Simulation summary

Calculations on a Zr<sub>3</sub>Pt electrode on amorphous ZrO<sub>2</sub> with DFT-r2SCAN (remark: a learned potential made the glass) yield a vacuum work function of the electrode cleaved from the insulator of 3.42 eV and a rigid work of separation of 4.10 J/m2.

With r2SCAN+rVV10 with HSE06 band edges, we obtain for P4/nmm HfSiS(001) on Immm LiC(011) (remark: this method failed a lab check: a barrier's change between two metals on one substrate) a barrier height Φ<sub>Bn</sub> of 2.70 eV and a barrier height Φ<sub>Bp</sub> of 1.94 eV.

Calculations on SrFI/In2Se3-tet bilayer with r2SCAN+rVV10 with HSE06 band edges (remark: this method failed a lab check: barrier for holes) yield a hole barrier from In<sub>2</sub>Se<sub>3</sub>-tet into SrFI of 1.72 eV.

With r2SCAN+rVV10 with HSE06 band edges, we obtain for a film of antiferroelectric PbZrO<sub>3</sub> (100) on monoclinic SrBiO<sub>3</sub> (010) a hole barrier from PbZrO<sub>3</sub> into SrBiO<sub>3</sub> of 0.414 eV and an electron barrier from SrBiO<sub>3</sub> into PbZrO<sub>3</sub> of 2.86 eV.

Calculations on face-centered cubic Pt (110) on top of orthorhombic Ag<sub>2</sub>SO<sub>4</sub> (111), lattice match 4 with r2SCAN+rVV10 (remark: this method failed a lab check: work of separation) yield a work of separation of 1.56 J/m2.

Calculations on a film of rhombohedral AlF<sub>3</sub> (11-20) on tetragonal CdSnAs<sub>2</sub> (110) with r2SCAN+rVV10 with HSE06 band edges yield a hole barrier from AlF<sub>3</sub> into CdSnAs<sub>2</sub> of -6.85 eV and an electron barrier from CdSnAs<sub>2</sub> into AlF<sub>3</sub> of 3.70 eV.

With r2SCAN+rVV10 with HSE06 band edges, we obtain for the orthorhombic WP<sub>2</sub> (010)/monoclinic Nb<sub>2</sub>O<sub>5</sub> (001) contact (remark: this method failed a lab check: a barrier's change between two metals on one substrate) a barrier height Φ<sub>Bn</sub> of 0.308 eV and a barrier height Φ<sub>Bp</sub> of 3.80 eV.

With r2SCAN+rVV10, we obtain for hexagonal HfB<sub>2</sub> (11-20) on top of trigonal SrMg<sub>2</sub>As<sub>2</sub> (10-11) (remark: this method failed a lab check: work of separation) a work of separation of 1.56 J/m2.

With r2SCAN+rVV10, we obtain for orthorhombic ZrGe<sub>2</sub> (021) on top of orthorhombic ScGe<sub>2</sub> (021) a work of separation of 2.76 J/m2, a minimum atom–atom distance between film and substrate of 2.55 angstrom and a ΔΦ (ZrGe<sub>2</sub> relative to ScGe<sub>2</sub>) of 0.102 eV.

Calculations on face-centered cubic Al (100) on top of tetragonal Cu<sub>2</sub>HgGeS<sub>4</sub> (001) with r2SCAN+rVV10 yield a minimum atom–atom distance between film and substrate of 2.51 angstrom and an interface dipole potential step ΔV of -0.112 eV.

With r2SCAN+rVV10 with HSE06 band edges, we obtain for P21/c XeF3(11-1) on I4/mmm Ba2SnO4(001) a hole barrier from XeF<sub>3</sub> into Ba<sub>2</sub>SnO<sub>4</sub> of -1.72 eV and an electron barrier from Ba<sub>2</sub>SnO<sub>4</sub> into XeF<sub>3</sub> of -1.91 eV.

With r2SCAN with HSE06 band edges, we obtain for PtY on amorphous Al2O3 (remark: a learned potential made the glass; doubtful) a barrier height Φ<sub>Bp</sub> of 4.93 eV.

With r2SCAN+rVV10 with HSE06 band edges, we obtain for the cubic ScPd<sub>3</sub> (100)/orthorhombic Bi<sub>2</sub>TeO<sub>6</sub> (010) contact (remark: this method failed a lab check: a barrier's change between two metals on one substrate) a barrier height Φ<sub>Bn</sub> of 0.135 eV and a barrier height Φ<sub>Bp</sub> of 2.83 eV.

Calculations on F-43m SiGe(110) on Pnma Rb2ZnCl4(001) with r2SCAN+rVV10 with HSE06 band edges yield a hole barrier from SiGe into Rb<sub>2</sub>ZnCl<sub>4</sub> of 4.40 eV and an electron barrier from Rb<sub>2</sub>ZnCl<sub>4</sub> into SiGe of -0.557 eV.

Calculations on P-31m PbSb2O6(10-11) on Cmcm Ta3N5(001), fit 3 with r2SCAN+rVV10 with HSE06 band edges yield a hole barrier from PbSb<sub>2</sub>O<sub>6</sub> into Ta<sub>3</sub>N<sub>5</sub> of -0.935 eV and an electron barrier from Ta<sub>3</sub>N<sub>5</sub> into PbSb<sub>2</sub>O<sub>6</sub> of 0.0443 eV.

Calculations on orthorhombic perovskite KNbO<sub>3</sub> (010) on top of cubic Si (100) with r2SCAN+rVV10 yield a minimum atom–atom distance between film and substrate of 1.63 angstrom.

Calculations on I-42m Cu2CdSnTe4(101) on F-43m ZnS(110) with r2SCAN+rVV10 yield a work of separation of 0.427 J/m2, a minimum atom–atom distance between film and substrate of 2.53 angstrom and an interface dipole potential step ΔV of -0.579 eV.

Calculations on Pnma Nd2S3(101) on Fm-3m Rb2Se(110) with r2SCAN+rVV10 yield a work of separation of 0.639 J/m2, a minimum atom–atom distance between film and substrate of 2.92 angstrom and an interface dipole potential step ΔV of 0.640 eV.

With r2SCAN+rVV10, we obtain for orthorhombic InGaN<sub>2</sub> (100) [wurtzite (11-20)] on top of monoclinic ZrSe<sub>3</sub> (001) a work of separation of 0.455 J/m2, a minimum atom–atom distance between film and substrate of 2.95 angstrom and an interface dipole potential step ΔV of 0.265 eV.

With r2SCAN+rVV10 with HSE06 band edges, we obtain for a film of rhombohedral RbIO<sub>3</sub> (11-20) on tetragonal BaTiO<sub>3</sub> (110) a hole barrier from RbIO<sub>3</sub> into BaTiO<sub>3</sub> of 0.0993 eV and an electron barrier from BaTiO<sub>3</sub> into RbIO<sub>3</sub> of 0.403 eV.

Calculations on a (310)-oriented surface of bcc Cu with DFT-r2SCAN yield a workfunction of 4.43 eV. In the lab, Cu (fcc, Fm-3m) shows a work function of 4.4 eV (polycrystal).

With r2SCAN+rVV10 with HSE06 band edges, we obtain for a film of tetragonal Ba<sub>4</sub>As<sub>2</sub>O (001) on orthorhombic AlInN<sub>2</sub> (010) [wurtzite (10-10)] a hole barrier from Ba<sub>4</sub>As<sub>2</sub>O into AlInN<sub>2</sub> of 0.877 eV and an electron barrier from AlInN<sub>2</sub> into Ba<sub>4</sub>As<sub>2</sub>O of -0.506 eV.

With r2SCAN+rVV10, we obtain for bct In (001) on top of cubic HfB<sub>12</sub> (100) a work of separation of 2.09 J/m2, a minimum atom–atom distance between film and substrate of 2.35 angstrom and a ΔΦ (In relative to HfB<sub>12</sub>) of -0.774 eV.

Calculations on P4/nmm BaHfN2(001) on F-43m ZnSe(100) with r2SCAN+rVV10 yield a work of separation of 1.28 J/m2, a minimum atom–atom distance between film and substrate of 1.95 angstrom and an interface dipole potential step ΔV of -3.14 eV.